Relaxed structures from a DFT study of Al on Hf's site next to Ti on Hf's site in HfO2 (Pca21)

They can include metastable forms and reference structures, such as a clean host or a free molecule. Learned potentials proposed many of the starting structures, and made any amorphous part.

A periodic cell (AlHf46O96Ti, charge -2, net moment 1 μB), relaxed in DD-r2SCAN (21.2% exact exchange):
144
Lattice="-5.2256 -10.0338 5.043 -5.2256 5.0169 -10.086 5.2256 -5.0169 -10.086" pbc="T T T"
Hf -0.137 -1.085 -17.757
O -1.371 0.21 -16.451
O -1.398 -4.817 -16.381
O -0.69 -2.137 -15.855
Hf -2.445 -6.175 -15.108
Hf 0.155 -3.821 -15.137
Hf -2.422 -1.149 -15.144
Al -4.876 -8.759 -14.985
O -3.818 -5.195 -13.852
O -1.21 -4.807 -13.853
O -3.816 -0.183 -13.855
O -1.201 0.192 -13.899
O -4.525 -7.876 -13.331
O -1.922 -7.165 -13.303
O -4.535 -2.853 -13.304
O 0.671 -2.841 -13.335
O -1.928 -2.151 -13.326
Hf -2.776 -8.892 -12.639
Hf -5.372 -6.208 -12.596
Hf -0.185 -6.193 -12.597
Hf 2.41 -3.857 -12.611
Hf -2.785 -3.833 -12.592
Hf -0.178 -1.156 -12.619
Hf -2.804 1.22 -12.57
O 3.566 -5.038 -11.507
O -3.997 -10.233 -11.366
O -1.409 0.178 -11.362
O -1.397 -9.848 -11.319
O -4.029 -5.205 -11.331
O 1.089 -5.18 -11.329
O -1.454 -4.835 -11.328
O -4.017 -0.177 -11.33
O -3.316 -7.874 -10.808
O -5.914 -7.17 -10.784
O -0.713 -7.188 -10.777
O 1.889 -2.868 -10.792
O -3.328 -2.847 -10.79
O -5.923 -2.158 -10.768
O -0.719 -2.164 -10.818
O -3.333 2.228 -10.824
Hf -2.429 -11.21 -10.07
Hf -5.04 -8.862 -10.094
Hf 0.166 -8.876 -10.063
Hf -2.46 -6.202 -10.07
Hf 2.755 -6.173 -10.088
Hf -5.076 -3.86 -10.059
Hf 0.13 -3.839 -10.075
Hf -2.453 -1.164 -10.088
Hf -5.031 1.21 -10.074
O 4.083 -4.744 -8.978
O -3.814 -10.22 -8.837
O -1.193 -9.865 -8.786
O -3.825 -5.205 -8.809
O 1.398 -5.197 -8.818
O -6.44 -4.828 -8.795
O -1.218 -4.835 -8.81
O -3.815 -0.188 -8.815
O -6.429 0.203 -8.814
O -1.21 0.189 -8.839
O -1.917 -12.196 -8.25
O -4.507 -7.875 -8.274
O 0.717 -7.851 -8.272
O -7.124 -7.195 -8.305
O -1.904 -7.192 -8.262
O 3.328 -7.133 -8.259
O -4.526 -2.851 -8.265
O 0.705 -2.854 -8.277
O -1.905 -2.174 -8.292
O -4.515 2.173 -8.262
O -7.157 -2.162 -8.227
Hf 2.461 -8.837 -7.556
Hf -0.164 -6.178 -7.551
Hf 2.469 -3.846 -7.594
Hf -5.407 -1.171 -7.554
Hf -0.163 -1.169 -7.571
Hf -2.782 1.173 -7.554
Hf -0.16 -11.271 -7.488
Hf -2.77 -8.886 -7.547
Hf -5.429 -6.204 -7.526
Hf -2.791 -3.845 -7.547
Hf -8.08 -3.86 -7.444
O -4.013 -10.234 -6.317
O 1.216 -10.209 -6.288
O -1.394 -9.898 -6.27
O -4.028 -5.212 -6.289
O 1.228 -5.202 -6.3
O -9.543 -4.909 -6.3
O -6.688 -4.885 -6.256
O -1.404 -4.834 -6.294
O -4.018 -0.183 -6.305
O -1.394 0.181 -6.326
O -5.918 -7.23 -5.776
O -0.695 -7.189 -5.757
O -3.324 -2.858 -5.756
O 1.928 -2.857 -5.759
O -0.7 -2.171 -5.785
O -0.665 -12.342 -5.704
O -3.288 -7.888 -5.745
O 1.919 -7.865 -5.738
O -8.548 -2.819 -5.671
O -5.925 -2.165 -5.743
O -3.294 2.148 -5.732
Hf -5.051 -8.876 -5.052
Hf -2.396 -11.279 -5.024
Hf 0.173 -8.864 -5.023
Hf -2.44 -6.19 -5.03
Hf -5.085 -3.863 -5.026
Hf 0.185 -3.828 -5.018
Hf -2.438 -1.173 -5.037
Ti -7.576 -6.227 -4.912
O -3.81 -10.245 -3.79
O -1.191 -9.854 -3.767
O -9.03 -5.173 -3.826
O -3.814 -5.211 -3.772
O -1.201 -4.846 -3.779
O -3.836 -0.203 -3.782
O -1.206 0.204 -3.822
O -6.413 -4.809 -3.73
O -1.911 -2.199 -3.29
O -1.923 -12.165 -3.184
O -4.519 -7.882 -3.24
O -7.125 -7.168 -3.212
O -1.903 -7.191 -3.235
O -4.535 -2.86 -3.229
O 0.69 -2.838 -3.235
Hf -2.772 -8.881 -2.529
Hf -5.381 -6.19 -2.507
Hf -0.167 -6.178 -2.499
Hf -2.775 -3.837 -2.512
Hf -0.192 -1.109 -2.452
O -4.006 -10.233 -1.256
O -1.412 -4.84 -1.253
O -1.402 -9.837 -1.245
O -4.017 -5.215 -1.241
O -3.302 -7.869 -0.739
O -5.923 -7.192 -0.712
O -3.336 -2.85 -0.728
O -0.728 -2.188 -0.698
Hf -2.441 -11.196 0.017
Hf -5.04 -8.87 0.003
Hf -2.452 -6.197 0.036
O -3.815 -10.234 1.297
O -3.806 -5.18 1.281
O -4.501 -7.83 1.743

A periodic cell (AlHf46O96Ti, charge -3, net moment 2 μB), relaxed in DD-r2SCAN (21.2% exact exchange):
144
Lattice="-5.2256 -10.0338 5.043 -5.2256 5.0169 -10.086 5.2256 -5.0169 -10.086" pbc="T T T"
Hf -0.125 -1.169 -17.636
O -1.414 -4.799 -16.401
O -1.383 0.189 -16.385
O -3.3 -2.893 -15.79
O -0.7 -2.16 -15.842
Hf -2.469 -1.165 -15.166
Hf -2.443 -6.168 -15.149
Hf 0.163 -3.854 -15.143
O -3.828 -5.219 -13.868
O -1.222 -4.818 -13.87
O -3.854 -0.208 -13.926
O -1.238 0.186 -13.872
O -4.509 -7.866 -13.287
O -1.922 -7.17 -13.348
O -4.545 -2.866 -13.317
O 0.695 -2.859 -13.346
O -1.931 -2.161 -13.333
Hf -2.754 -8.835 -12.567
Hf -5.384 -6.172 -12.587
Hf -0.189 -6.183 -12.602
Hf -2.79 -3.854 -12.601
Hf 2.428 -3.86 -12.603
Hf -0.192 -1.19 -12.593
Hf -2.802 1.159 -12.623
O -4.007 -5.193 -11.352
O 1.205 -5.227 -11.382
O -4.039 -0.175 -11.384
O -4.004 -10.212 -11.328
O -1.404 -9.853 -11.322
O -1.412 -4.815 -11.315
O 3.84 -4.811 -11.343
O -1.414 0.178 -11.343
O -0.732 -7.212 -10.852
O -3.338 -2.827 -10.85
O -5.932 -7.184 -10.784
O 1.914 -2.838 -10.848
O -5.961 -2.162 -10.804
O -0.69 -2.19 -10.814
O -3.299 2.164 -10.803
O -3.299 -7.865 -10.734
Hf -2.443 -11.204 -10.07
Hf -5.049 -8.857 -10.055
Hf 2.815 -6.174 -10.085
Hf -5.048 1.158 -10.095
Hf 0.162 -8.786 -10.006
Hf -2.393 -6.16 -9.959
Hf 0.18 -3.909 -10.013
Hf -5.025 -3.841 -10.046
Hf -2.418 -1.222 -10.046
O 1.643 -5.008 -8.978
O -3.833 -10.24 -8.814
O -1.215 -9.848 -8.804
O -3.906 -5.289 -8.839
O -0.955 -5.093 -8.806
O 4.133 -4.853 -8.811
O -6.477 -4.807 -8.822
O -3.817 -0.166 -8.849
O -6.437 0.199 -8.839
O -1.213 0.23 -8.815
O -1.913 -12.205 -8.273
O -7.145 -7.174 -8.266
O 3.337 -7.161 -8.264
O -4.562 -2.798 -8.345
O 0.73 -2.833 -8.262
O -7.181 -2.133 -8.259
O -1.858 -2.137 -8.324
O -4.507 2.17 -8.291
O -4.561 -7.913 -8.22
O 0.657 -7.718 -8.221
O -1.923 -7.208 -8.183
Hf -5.373 -6.158 -7.561
Hf 2.467 -3.867 -7.563
Hf -8.005 -3.849 -7.566
Hf -5.388 -1.176 -7.582
Hf -0.203 -1.199 -7.565
Hf -2.77 1.165 -7.573
Hf -0.176 -11.21 -7.547
Hf -2.795 -8.875 -7.528
Hf 2.396 -8.787 -7.545
Ti -2.791 -3.877 -7.502
Al -0.37 -6.291 -7.398
O 1.18 -5.303 -6.443
O -4.037 -10.239 -6.29
O 1.194 -10.221 -6.298
O -1.421 -9.882 -6.29
O -9.226 -5.208 -6.297
O -1.337 -4.93 -6.313
O -6.619 -4.818 -6.302
O -4.011 -0.189 -6.325
O -1.404 0.191 -6.295
O -4.029 -5.281 -6.235
O -0.709 -7.223 -5.77
O -8.53 -2.847 -5.758
O -5.93 -2.151 -5.765
O -3.32 2.17 -5.766
O -0.686 -12.2 -5.739
O -3.306 -7.91 -5.71
O -5.927 -7.181 -5.73
O 1.905 -2.903 -5.736
O -0.705 -2.179 -5.742
O -3.339 -2.858 -5.635
Hf -2.45 -6.164 -5.074
Hf 0.142 -3.94 -5.143
Hf 0.195 -13.88 -5.026
Hf -2.464 -11.228 -5.026
Hf -5.063 -8.865 -5.035
Hf 0.144 -8.863 -5.033
Hf -7.649 -6.187 -5.031
Hf -5.03 -3.845 -5.044
Hf -2.447 -1.197 -5.037
O -3.827 -10.224 -3.772
O -1.218 -9.843 -3.769
O -8.991 -5.185 -3.762
O -6.418 -4.82 -3.765
O -1.23 -4.816 -3.785
O -3.84 -0.194 -3.806
O -1.212 0.186 -3.777
O -3.823 -5.212 -3.741
O -1.89 -12.205 -3.24
O -4.537 -7.874 -3.202
O -7.135 -7.164 -3.211
O -1.924 -7.182 -3.231
O -4.546 -2.861 -3.187
O 0.688 -2.873 -3.243
O -1.932 -2.137 -3.185
Hf -2.786 -8.864 -2.509
Hf -5.384 -6.169 -2.496
Hf -0.194 -6.196 -2.522
Hf -2.798 -3.84 -2.505
Hf -0.156 -1.192 -2.524
O -1.413 -9.862 -1.254
O -1.416 -4.824 -1.263
O -4.013 -10.235 -1.245
O -4.028 -5.186 -1.215
O -3.324 -7.867 -0.697
O -5.929 -7.184 -0.693
O -3.302 -2.855 -0.668
O -0.664 -2.162 -0.715
Hf -2.459 -11.225 0.007
Hf -5.065 -8.879 0.001
Hf -2.457 -6.167 0.017
O -3.837 -10.229 1.268
O -3.836 -5.148 1.294
O -4.53 -7.87 1.81

A periodic cell (AlHf46O96Ti, charge -1), relaxed in r2SCAN:
144
Lattice="-5.2462 -10.0603 5.0588 -5.2462 5.0301 -10.1176 5.2462 -5.0301 -10.1176" pbc="T T T"
Hf -0.223 -1.191 -17.635
O -1.427 -4.829 -16.431
O -1.582 0.041 -16.368
O -3.293 -2.719 -15.801
O -0.735 -2.184 -15.825
Hf -2.464 -6.197 -15.162
Hf 0.166 -3.86 -15.171
Al -2.285 -1.305 -14.998
O -3.749 -0.275 -14.101
O -3.823 -5.212 -13.89
O -1.205 -4.846 -13.896
O -1.198 0.115 -13.909
O -4.528 -7.876 -13.365
O -1.923 -7.207 -13.365
O 0.721 -2.873 -13.372
O -1.917 -2.187 -13.352
O -4.558 -2.886 -13.304
Hf -5.421 -6.201 -12.65
Hf 2.464 -3.864 -12.652
Hf -2.792 1.094 -12.735
Hf -2.804 -8.884 -12.627
Hf -0.17 -6.205 -12.643
Hf -2.78 -3.858 -12.623
Hf -0.156 -1.202 -12.628
O -4.082 -10.234 -11.367
O -1.423 -9.869 -11.358
O -4.046 -5.236 -11.358
O 1.22 -5.227 -11.421
O 3.853 -4.83 -11.373
O -4.022 -0.204 -11.445
O -1.41 0.194 -11.388
O -1.412 -4.842 -11.346
O -5.975 -7.247 -10.86
O 1.923 -2.848 -10.874
O -3.333 -7.898 -10.803
O -0.711 -7.208 -10.841
O -3.329 -2.871 -10.809
O -5.959 -2.16 -10.834
O -0.701 -2.181 -10.827
O -3.318 2.151 -10.848
Hf -2.454 -11.238 -10.099
Hf -5.122 -8.914 -10.092
Hf 0.167 -8.86 -10.083
Hf -2.447 -6.219 -10.081
Hf 2.807 -6.189 -10.13
Hf -5.087 -3.854 -10.113
Hf 0.198 -3.887 -10.088
Hf -2.437 -1.181 -10.128
Hf -5.066 1.17 -10.13
O 1.515 -5.137 -8.959
O -3.828 -0.194 -8.88
O -3.822 -10.26 -8.839
O -1.198 -9.854 -8.829
O -3.832 -5.219 -8.835
O -6.464 -4.854 -8.846
O -1.147 -4.906 -8.788
O 4.082 -4.84 -8.807
O -6.439 0.191 -8.849
O -1.21 0.182 -8.85
O -1.901 -12.224 -8.303
O -4.565 -7.906 -8.298
O -7.166 -7.238 -8.325
O -1.943 -7.192 -8.267
O 3.328 -7.205 -8.339
O -4.566 -2.861 -8.297
O 0.717 -2.815 -8.35
O -7.177 -2.165 -8.298
O -1.926 -2.184 -8.311
O -4.556 2.17 -8.295
O 0.648 -7.737 -8.239
Hf -0.161 -11.211 -7.552
Hf -2.794 -8.893 -7.572
Hf -5.431 -6.215 -7.578
Hf -8.045 -3.86 -7.587
Hf -2.799 -3.862 -7.576
Hf 2.445 -3.913 -7.561
Hf -5.424 -1.165 -7.594
Hf -0.163 -1.186 -7.587
Hf -2.802 1.171 -7.595
Hf 2.442 -8.772 -7.478
Ti -0.259 -6.242 -7.518
O 0.927 -5.118 -6.584
O -4.04 -10.25 -6.309
O 1.198 -10.175 -6.279
O -1.421 -9.866 -6.306
O -9.284 -5.223 -6.32
O -4.087 -5.217 -6.305
O -1.525 -4.854 -6.289
O -6.685 -4.84 -6.313
O -4.038 -0.186 -6.34
O -1.418 0.2 -6.318
O -0.689 -12.223 -5.764
O -3.342 -7.89 -5.777
O -5.951 -7.194 -5.763
O -0.722 -7.169 -5.822
O -3.35 -2.852 -5.772
O 1.89 -2.873 -5.777
O -8.583 -2.839 -5.791
O -5.96 -2.158 -5.769
O -0.717 -2.188 -5.792
O -3.334 2.183 -5.782
Hf -5.086 -8.89 -5.056
Hf -7.719 -6.223 -5.052
Hf -2.498 -6.201 -5.052
Hf 0.151 -3.921 -5.113
Hf -2.449 -1.177 -5.067
Hf 0.174 -13.928 -5.041
Hf -2.453 -11.245 -5.038
Hf 0.197 -8.808 -5.025
Hf -5.101 -3.848 -5.049
O -3.826 -10.228 -3.786
O -1.2 -9.859 -3.788
O -9.065 -5.216 -3.781
O -3.837 -5.213 -3.768
O -6.456 -4.84 -3.776
O -1.206 -4.85 -3.787
O -3.826 -0.2 -3.811
O -1.197 0.179 -3.789
O -1.91 -7.214 -3.268
O 0.707 -2.917 -3.254
O -1.92 -12.242 -3.244
O -4.542 -7.878 -3.239
O -7.165 -7.204 -3.236
O -4.544 -2.86 -3.236
O -1.919 -2.173 -3.243
Hf -2.788 -8.883 -2.52
Hf -5.42 -6.198 -2.514
Hf -0.163 -6.208 -2.549
Hf -2.793 -3.85 -2.513
Hf -0.148 -1.212 -2.538
O -4.04 -10.25 -1.257
O -1.419 -9.884 -1.253
O -1.411 -4.838 -1.26
O -4.047 -5.21 -1.227
O -3.322 -7.877 -0.707
O -5.951 -7.198 -0.709
O -3.332 -2.851 -0.702
O -0.685 -2.179 -0.736
Hf -2.466 -11.265 -0.006
Hf -5.075 -8.882 0.004
Hf -2.459 -6.171 0.035
O -3.834 -10.264 1.271
O -3.82 -5.12 1.323
O -4.536 -7.864 1.804

A periodic cell (AlHf46O96Ti, charge -2, net moment 1 μB), relaxed in r2SCAN:
144
Lattice="-5.2462 -10.0603 5.0588 -5.2462 5.0301 -10.1176 5.2462 -5.0301 -10.1176" pbc="T T T"
Hf -0.138 -1.086 -17.819
O -1.38 0.211 -16.503
O -1.408 -4.828 -16.43
O -0.691 -2.143 -15.904
Hf -2.454 -6.19 -15.156
Hf 0.155 -3.829 -15.187
Hf -2.431 -1.151 -15.194
Al -4.898 -8.779 -15.032
O -3.828 -5.209 -13.893
O -1.209 -4.817 -13.894
O -3.825 -0.185 -13.894
O -1.2 0.195 -13.942
O -4.544 -7.894 -13.371
O 0.672 -2.847 -13.377
O -1.937 -2.157 -13.368
O -1.932 -7.183 -13.344
O -4.555 -2.859 -13.344
Hf -2.787 -8.916 -12.682
Hf 2.417 -3.865 -12.653
Hf -0.18 -1.158 -12.662
Hf -5.393 -6.223 -12.636
Hf -0.187 -6.21 -12.639
Hf -2.797 -3.842 -12.633
Hf -2.814 1.226 -12.608
O 3.57 -5.055 -11.544
O -4.017 -10.263 -11.406
O -1.408 -9.873 -11.35
O -4.05 -5.22 -11.363
O 1.085 -5.195 -11.361
O -1.466 -4.846 -11.361
O -4.038 -0.178 -11.362
O -1.419 0.175 -11.397
O -0.72 -2.171 -10.853
O -3.327 -7.895 -10.843
O -5.936 -7.19 -10.817
O -0.715 -7.209 -10.811
O -3.34 -2.854 -10.824
O 1.898 -2.877 -10.825
O -5.944 -2.164 -10.8
O -3.335 2.233 -10.849
Hf -2.437 -11.242 -10.103
Hf -5.058 -8.887 -10.132
Hf 0.166 -8.9 -10.097
Hf -2.469 -6.22 -10.103
Hf 2.762 -6.192 -10.12
Hf -5.096 -3.87 -10.091
Hf 0.129 -3.849 -10.108
Hf -2.462 -1.168 -10.122
Hf -5.049 1.215 -10.106
O 4.103 -4.754 -9.009
O -3.825 -10.248 -8.866
O -1.211 0.191 -8.864
O -1.192 -9.89 -8.811
O -3.834 -5.221 -8.834
O 1.408 -5.213 -8.843
O -6.46 -4.838 -8.815
O -1.218 -4.847 -8.834
O -3.825 -0.192 -8.839
O -6.449 0.207 -8.839
O -1.926 -12.229 -8.277
O -4.525 -7.895 -8.304
O 0.719 -7.87 -8.298
O -7.155 -7.213 -8.331
O -1.912 -7.213 -8.287
O 3.341 -7.153 -8.284
O -4.545 -2.858 -8.289
O 0.706 -2.861 -8.302
O -7.188 -2.169 -8.252
O -1.914 -2.181 -8.317
O -4.533 2.181 -8.287
Hf -2.78 -8.91 -7.575
Hf 2.471 -8.859 -7.581
Hf -5.449 -6.225 -7.553
Hf -0.165 -6.194 -7.576
Hf -2.803 -3.856 -7.572
Hf 2.477 -3.856 -7.62
Hf -5.43 -1.175 -7.581
Hf -0.164 -1.172 -7.596
Hf -2.795 1.172 -7.579
Hf -0.161 -11.301 -7.512
Hf -8.114 -3.871 -7.467
O -4.032 -10.265 -6.337
O 1.216 -10.236 -6.306
O -1.404 -9.92 -6.288
O -4.052 -5.227 -6.306
O 1.227 -5.216 -6.316
O -9.6 -4.906 -6.329
O -6.727 -4.904 -6.263
O -1.416 -4.846 -6.311
O -4.04 -0.185 -6.322
O -1.405 0.181 -6.344
O -3.298 -7.909 -5.765
O 1.928 -7.884 -5.755
O -5.936 -7.26 -5.803
O -0.695 -7.208 -5.774
O -3.336 -2.865 -5.773
O 1.938 -2.863 -5.777
O -5.948 -2.174 -5.762
O -0.7 -2.178 -5.801
O -3.306 2.154 -5.752
O -0.668 -12.372 -5.723
O -8.581 -2.823 -5.69
Hf -5.068 -8.904 -5.071
Hf -2.448 -1.177 -5.054
Hf -2.403 -11.31 -5.043
Hf 0.174 -8.886 -5.04
Hf -2.45 -6.208 -5.048
Hf -5.104 -3.873 -5.043
Hf 0.187 -3.837 -5.033
Ti -7.588 -6.248 -4.921
O -3.82 -10.275 -3.8
O -1.191 -9.878 -3.775
O -9.062 -5.184 -3.848
O -3.824 -5.227 -3.782
O -1.201 -4.857 -3.789
O -3.847 -0.206 -3.792
O -1.206 0.207 -3.833
O -6.433 -4.812 -3.732
O -4.537 -7.902 -3.253
O -1.92 -2.206 -3.301
O -1.93 -12.199 -3.196
O -7.152 -7.191 -3.225
O -1.911 -7.21 -3.244
O -4.553 -2.866 -3.24
O 0.691 -2.845 -3.241
Hf -2.784 -8.904 -2.54
Hf -5.4 -6.206 -2.518
Hf -0.167 -6.193 -2.508
Hf -2.785 -3.847 -2.523
Hf -0.194 -1.109 -2.463
O -4.027 -10.261 -1.258
O -1.422 -4.851 -1.254
O -1.413 -9.859 -1.244
O -4.039 -5.231 -1.243
O -3.313 -7.888 -0.742
O -5.946 -7.214 -0.717
O -3.347 -2.859 -0.731
O -0.725 -2.191 -0.699
Hf -2.451 -11.226 0.015
Hf -5.059 -8.892 0
Hf -2.461 -6.214 0.034
O -3.825 -10.263 1.303
O -3.815 -5.193 1.286
O -4.52 -7.847 1.746

A periodic cell (AlHf46O96Ti, charge -3, net moment 2 μB), relaxed in r2SCAN:
144
Lattice="-5.2462 -10.0603 5.0588 -5.2462 5.0301 -10.1176 5.2462 -5.0301 -10.1176" pbc="T T T"
Hf -0.125 -1.173 -17.692
O -1.423 -4.81 -16.451
O -1.396 0.191 -16.434
O -0.702 -2.166 -15.891
O -3.314 -2.897 -15.843
Hf -2.452 -6.184 -15.198
Hf 0.165 -3.864 -15.192
Hf -2.477 -1.168 -15.215
O -3.864 -0.209 -13.97
O -3.839 -5.234 -13.908
O -1.222 -4.829 -13.912
O -1.238 0.187 -13.912
O -1.93 -7.19 -13.389
O -4.564 -2.872 -13.361
O 0.695 -2.866 -13.386
O -1.939 -2.168 -13.376
O -4.528 -7.885 -13.329
Hf -2.812 1.161 -12.663
Hf -2.766 -8.857 -12.607
Hf -5.405 -6.186 -12.628
Hf -0.19 -6.199 -12.646
Hf -2.801 -3.863 -12.643
Hf 2.438 -3.87 -12.645
Hf -0.193 -1.194 -12.633
O -4.026 -10.239 -11.36
O -1.415 -9.878 -11.356
O -4.026 -5.208 -11.38
O 1.206 -5.243 -11.416
O 3.851 -4.822 -11.376
O -4.059 -0.176 -11.418
O -1.425 0.179 -11.373
O -1.422 -4.824 -11.349
O -0.732 -7.23 -10.886
O -3.351 -2.83 -10.889
O 1.924 -2.845 -10.881
O -3.31 -7.882 -10.767
O -5.954 -7.204 -10.817
O -5.981 -2.169 -10.837
O -0.691 -2.197 -10.842
O -3.31 2.171 -10.835
Hf -2.452 -11.234 -10.103
Hf -5.067 -8.878 -10.087
Hf 2.827 -6.191 -10.119
Hf -5.042 -3.849 -10.077
Hf -2.426 -1.23 -10.075
Hf -5.067 1.16 -10.13
Hf 0.163 -8.808 -10.039
Hf -2.402 -6.171 -9.991
Hf 0.181 -3.921 -10.049
O 1.652 -5.024 -9.005
O -3.915 -5.303 -8.851
O -3.828 -0.169 -8.875
O -6.458 0.202 -8.865
O -3.844 -10.269 -8.838
O -1.215 -9.873 -8.83
O -0.957 -5.102 -8.831
O 4.154 -4.863 -8.836
O -6.499 -4.818 -8.848
O -1.214 0.224 -8.837
O -4.575 -2.809 -8.365
O -1.922 -12.239 -8.298
O -7.175 -7.194 -8.291
O 3.349 -7.179 -8.29
O 0.728 -2.843 -8.287
O -1.878 -2.16 -8.337
O -7.207 -2.141 -8.287
O -4.527 2.176 -8.317
O -4.58 -7.932 -8.247
O 0.66 -7.738 -8.249
O -1.929 -7.228 -8.209
Hf -0.176 -11.239 -7.573
Hf -2.808 -8.896 -7.553
Hf 2.404 -8.809 -7.572
Hf -5.398 -6.172 -7.586
Hf -8.037 -3.859 -7.592
Hf 2.478 -3.875 -7.589
Hf -5.409 -1.177 -7.609
Hf -0.206 -1.208 -7.588
Hf -2.782 1.167 -7.597
Ti -2.823 -3.886 -7.523
Al -0.368 -6.306 -7.422
O 1.174 -5.317 -6.466
O -4.057 -10.268 -6.307
O 1.195 -10.25 -6.314
O -1.43 -9.905 -6.308
O -4.041 -5.301 -6.251
O -9.266 -5.224 -6.314
O -1.357 -4.926 -6.34
O -6.648 -4.829 -6.319
O -4.031 -0.192 -6.342
O -1.416 0.192 -6.31
O -0.687 -12.233 -5.757
O -0.71 -7.236 -5.787
O -8.561 -2.854 -5.776
O 1.912 -2.909 -5.754
O -5.952 -2.156 -5.784
O -0.706 -2.185 -5.757
O -3.332 2.177 -5.784
O -3.317 -7.932 -5.727
O -5.947 -7.201 -5.746
O -3.347 -2.868 -5.682
Hf 0.143 -3.95 -5.161
Hf -5.082 -8.89 -5.05
Hf 0.144 -8.885 -5.052
Hf -2.46 -6.179 -5.091
Hf -5.049 -3.854 -5.065
Hf -2.457 -1.202 -5.056
Hf 0.196 -13.915 -5.044
Hf -2.473 -11.257 -5.045
Hf -7.678 -6.204 -5.048
O -3.837 -10.253 -3.781
O -1.217 -9.867 -3.779
O -9.021 -5.201 -3.771
O -3.833 -5.227 -3.75
O -6.438 -4.83 -3.775
O -1.229 -4.829 -3.798
O -3.849 -0.195 -3.816
O -1.212 0.187 -3.786
O 0.691 -2.88 -3.252
O -1.899 -12.237 -3.25
O -4.557 -7.895 -3.211
O -7.164 -7.186 -3.222
O -1.934 -7.202 -3.239
O -4.559 -2.862 -3.208
O -1.94 -2.147 -3.2
Hf -2.798 -8.888 -2.519
Hf -5.406 -6.185 -2.506
Hf -0.195 -6.214 -2.532
Hf -2.81 -3.851 -2.514
Hf -0.157 -1.196 -2.535
O -1.424 -9.887 -1.257
O -1.426 -4.836 -1.267
O -4.035 -10.266 -1.247
O -4.05 -5.2 -1.217
O -3.336 -7.888 -0.699
O -5.952 -7.205 -0.695
O -3.315 -2.861 -0.675
O -0.665 -2.17 -0.719
Hf -2.468 -11.254 0.005
Hf -5.085 -8.903 -0.001
Hf -2.466 -6.185 0.015
O -3.847 -10.258 1.274
O -3.845 -5.164 1.3
O -4.548 -7.89 1.816
